Calculated properties

crystal & symmetry & case & theory & remark & ⁷⁵As isotropic hfcc [MHz] & axial component T of the As-75 hyperfine tensor (A∥ = a$_{iso}$ + 2T) [MHz] \\
\hline
zincblende GaAs & F$\bar{4}$3m & Pt dopant on a Ga site (Pt$_\text{Ga}$), charge -2, spin 1/2, about Cs symmetry, nucleus: As with 1 Pt at 2.42 Å and 3 Ga at 2.43 to 2.44 Å, 2.42 Å from the atom with the most spin & HSE06 & the isotropic part lacks core polarization; in a test radical the isotropic part was over 25% off the all-electron value & 457 & 45.0 \\
α-GaN & - & Fe dopant on a Ga site paired with an As dopant on a N site (Fe$_\text{Ga}$–As$_\text{N}$), charge -1, spin 2, about C1 symmetry, nucleus: As with 3 Ga at 2.26 Å and 1 Fe at 2.31 Å, part of the defect, 2.31 Å from the atom with the most spin & PBEsol on HSE06 geometries & the isotropic part lacks core polarization; in a test radical the isotropic part was over 25% off the all-electron value & 84.3 & 4.37 \\